First-principles data

MACE-MPA-0 (machine-learned potential) predicts that cubic Ru3Mo (Pm-3m) has a Voigt–Reuss–Hill shear modulus of 167.5 GPa, a VRH-averaged elastic modulus E of 421.5 GPa, a c11 of 456.7 GPa, a c12 of 207.8 GPa, a c44 of 204.3 GPa and a Poisson's ratio (Voigt–Reuss–Hill average) of 0.258.

PET-OMAD-S (machine-learned potential) predicts that orthorhombic WSi3O8 (Cmmm) has a Voigt–Reuss–Hill shear modulus of 159.5 GPa, a VRH-averaged elastic modulus E of 401.2 GPa, a Poisson's ratio (Voigt–Reuss–Hill average) of 0.258, a polycrystalline P-wave velocity of 8.837 km s⁻¹, an aggregate shear-wave velocity V_S of 5.048 km s⁻¹ and an elastic Debye temperature θ_D of 810.3 K.

Measurements on Si (Fd-3m) find a shear modulus of 67 GPa (diamond, 298 K, in the (111) plane), a Young's modulus of 160 GPa (298 K), a C11 of 165.78 GPa (single crystal, 298 K), a C12 of 63.9 GPa (diamond, single crystal, pure) and a C44 of 79.6 GPa (diamond, single crystal, pure). WC predicts that diamond cubic Si (Fd-3m) has a Voigt–Reuss–Hill shear modulus of 59.70 GPa, a VRH-averaged elastic modulus E of 146.9 GPa, a c11 of 151.1 GPa, a c12 of 60.54 GPa and a c44 of 71.83 GPa.

PET-OMat-S (machine-learned potential) predicts that orthorhombic InLi2 (Cmcm) has a Voigt–Reuss–Hill shear modulus of 21.21 GPa, a VRH-averaged elastic modulus E of 50.73 GPa, a Poisson's ratio (Voigt–Reuss–Hill average) of 0.196, a polycrystalline P-wave velocity of 3.838 km s⁻¹, an aggregate shear-wave velocity V_S of 2.361 km s⁻¹ and an elastic Debye temperature θ_D of 292.1 K.